First-principles data

Q: What does HSE06 hybrid DFT give for a Si-on-C antisite neighboring a vanadium dopant on a Si site in 4H-SiC (space group P6$_{3}$mc, no. 186) (4H polytype, charge +2, spin 1/2, on the hexagonal site of C and the hexagonal site of Si, about Cs symmetry, nucleus: C with 4 Si at 1.86 to 1.89 Å, 4.03 Å from the atom with the most spin)?
A: The ¹³C hyperfine A-tensor eigenvalue closest to zero is 4.04 MHz, the principal ¹³C hyperfine coupling constant of intermediate magnitude is 4.17 MHz, the largest-magnitude principal value of the ¹³C hyperfine tensor is 6.83 MHz and the core polarisation term of the ¹³C isotropic HFCC is -0.71 MHz.

Task: estimate the HSE06 hybrid DFT result for Si on C's site next to a vacancy of C in C (space group Fd-3m) (charge 0, spin 1, about D3d symmetry, nucleus: C with 4 C at 1.53 to 1.55 Å, 2.46 Å from the atom with the most spin, mean of 12 alike).
Answer: ¹³C hyperfine A-tensor eigenvalue closest to zero 2.59 MHz, principal ¹³C hyperfine coupling constant of intermediate magnitude 2.70 MHz, largest-magnitude principal value of the ¹³C hyperfine tensor 6.82 MHz and core polarisation term of the ¹³C isotropic HFCC -1.41 MHz